Calculated properties

r²SCAN+rVV10 predicts that the etch step (*As)2(*AsCl)GaCl → the surface without it + GaCl(g) (GaCl leaving; once the site has reacted with 1 Cl2) on unpassivated GaAs(110) surface (1.35 nm² supercell) has a change in outward dipole moment per cell after the reaction step and removal of any gaseous product, relative to the surface before the step of 0.22 e Å. r²SCAN+rVV10 gives the reaction NH2(g) + H* → NH3(g) (abstraction by a radical) at a surface N atom on H-covered AlN(000-1) (H on three top atoms in four, 1.00 nm² cell) a change in outward dipole moment per cell from the initial surface to the transition state of -0.11 e Å and a change in outward dipole moment per cell from the pre-reaction to the post-reaction surface (any gaseous product removed) of -0.10 e Å.